Simulation summary

1. amorphous SiO2 with 4.1 OH per nm², reaction O-H* + Hf(OtBu)4 → O-Hf(OtBu)3* + tBuOH (Hf(OtBu)4 = tetrakis(tert-butoxo)hafnium) at a full inhibitor layer of bis(dimethylamino)dimethylsilane (bound by SiMe2(NMe2)2 + H* → SiC4H12N* + C2H7N; 2.1 per nm²), less one molecule per cell,, 1.45 nm² cell: r2SCAN+rVV10 (remark: one patch of a glass that a learned potential made; the reference layer relaxed to a lower form; the slab has a lower form) shorter forming-or-breaking H-O distance at the TS 1.21 Å, TS H···O distance, longer reacting contact 1.22 Å, shorter forming-or-breaking Hf-O distance at the TS 2.09 Å, TS Hf···O distance, longer reacting contact 2.53 Å
2. bare (100) face of TiN, reaction [C4H10O3Si]H* + MoO2Cl2 → [C4H10O3Si]MoOCl2(OH)* at a full inhibitor layer of butyltrihydroxysilane (bound by Si(nBu)(OH)3 → SiC4H11O3* + ½ H2; 5.6 per nm²), less one molecule per cell,, in-plane cell area 1.78 nm²: r2SCAN+rVV10 shorter forming-or-breaking H-O distance at the TS 1.20 Å, TS H···O distance, longer reacting contact 1.23 Å, length of the reacting Mo–O bond in the transition-state structure 2.19 Å
3. amorphous Si3N4 with surface densities of 4.3 NH2 and 4.3 NH per nm², reaction N-H* + Hf(OiPr)4 → N-Hf(OiPr)3* + iPrOH (Hf(OiPr)4 = tetraisopropoxohafnium) at a full inhibitor layer of acetic acid (bound by AcOH + NH2* → C2H3O2* + NH3; 4.3 per nm²), less one molecule per cell,, in-plane cell area 1.16 nm²: r2SCAN+rVV10 (remark: one patch of a glass that a learned potential made; the slab has a lower form) length of the reacting H–O bond in the transition-state structure 1.14 Å, length of the reacting Hf–N bond in the transition-state structure 2.58 Å, length of the reacting N–H bond in the transition-state structure 1.42 Å, length of the reacting Hf–O bond in the transition-state structure 2.15 Å
4. bare Cu(111), reaction [C6H5N]H* + RuO4 → [C6H5N]ORuO2(OH)* at a full inhibitor layer of aniline (bound by aniline → C6H6N* + ½ H2; 5.4 per nm²), 1.48 nm² cell: r2SCAN+rVV10 length of the reacting H–O bond in the transition-state structure 1.70 Å, length of the reacting C–O bond in the transition-state structure 1.79 Å, length of the reacting C–H bond in the transition-state structure 1.13 Å